DFT results

TaW4Nb (P-3m1)
functional: PBEsol
ρ(300 K): 4 μΩ-cm

BaSrCa2Pt (P4/mmm)
functional: PBEsol
ρ(300 K): 33 μΩ-cm

La₃As₂S (P3̄m1, #164)
functional: PBEsol
ρ(300 K): 25 μΩ-cm

TiZnB (P3̄m1, #164)
functional: PBEsol
ρ(300 K): 34 μΩ-cm

ordered Ba₀.₅Sr₀.₅GaAl (P4mm, #99)
functional: PBEsol
ρ(300 K): 38 μΩ-cm

Li₅Cd₄ (P3̄m1, #164), in the Li₅In₄ lattice
functional: r2SCAN
ρ(300 K): 14 μΩ-cm

Ti3Mo5 (P-4m2)
functional: PBEsol
ρ(300 K): 19 μΩ-cm

YCuSi (P6̄2m, #189)
functional: PBEsol
remark: doubtful
ρ(300 K): 47 μΩ-cm

Ti5CuAl4 (P4/mmm)
functional: PBEsol
ρ(300 K): 24 μΩ-cm

TiInSi (Cmcm, #63)
functional: PBEsol
ρ(300 K): 23 μΩ-cm

MoNbAl₆ (Cmmm, #65)
functional: r2SCAN
ρ(300 K): 59 μΩ-cm

Ti₂WRh (P4/mmm, #123)
functional: r2SCAN
ρ(300 K): 15 μΩ-cm

Zr6PtZn (Pm-3)
functional: PBEsol
remark: doubtful
ρ(300 K): 88 μΩ-cm

Ti2CuAl3 (Cmmm)
functional: PBEsol
ρ(300 K): 20 μΩ-cm

Ti₂V₂Ir (I4/mmm, #139)
functional: PBEsol
ρ(300 K): 32 μΩ-cm

LaOs2B2 (Fddd)
functional: PBEsol
ρ(300 K): 43 μΩ-cm

GaSbAs2 (R-3m), on the lattice of GaAlAs2
functional: PBEsol
ρ(300 K): 5 μΩ-cm

CaTiPt₂Al (I4̄m2, #119)
functional: PBEsol
ρ(300 K): 57 μΩ-cm

Mg2Pt5Cu (I4/mmm)
functional: PBEsol
ρ(300 K): 10 μΩ-cm

WRu₂Ag (Ama2, #40)
functional: PBEsol
ρ(300 K): 39 μΩ-cm

Mg₂Si (P4/nmm, #129)
functional: r2SCAN
ρ(300 K): 43 μΩ-cm

TiWGeSi₃ (C2, #5)
functional: r2SCAN
ρ(300 K): 34 μΩ-cm

NbRuIrCo (Pmmm, #47)
functional: r2SCAN
ρ(300 K): 12 μΩ-cm

Ca2AgCd (P4/mmm), on the lattice of Ca2AgIn
functional: PBEsol
ρ(300 K): 13 μΩ-cm